Simulation summary

formula  space group  case  method  ionization energy [eV]
Bi₄Ga₄CdS(112̄0) surface  R3m  -  r²SCAN+rVV10  4.51
Sr3(BO3)2  R-3c  (0001) surface  r²SCAN  4.74
CuMnVO4  Cmcm  (010) surface  r²SCAN+U+rVV10  6.32
ZrS₃(101) surface  P2₁/m  -  r²SCAN+D4  6.00